Fe3 Ge5 Hf1 Mn3 Si1 (space group P2, monoclinic) by GGA-PBEsol -> average volume per atom 13.1 A^3/atom
Ca1 Co4 Cr3 O12 (space group Im-3, cubic) by PBE+U -> average volume per atom 9.9 A^3/atom
Ag2 Al4 Pd1 Zn1 (space group Amm2, orthorhombic), +1.6% (010) biaxial strain by GGA-PBEsol -> average volume per atom 15.9 A^3/atom
ordered WS0.5Se1.5 (space group P3m1, trigonal) by GFN1-xTB (tight binding) -> average volume per atom 18.3 A^3/atom